Computed values

Formula & Symmetry & System & Method & Remark & Result \\
\hline
(100)-oriented TlSbO4 surface & #65 & 3.4 Å thick film & TM & doubtful: it includes the strain energy of another functional's geometry & surface energy σ 2.08 J m⁻² \\
Zn3CdHg2S6 & P1 & - & PET-OMat-S (machine-learned potential) & - & formation energy from the elements -0.55 eV/atom \\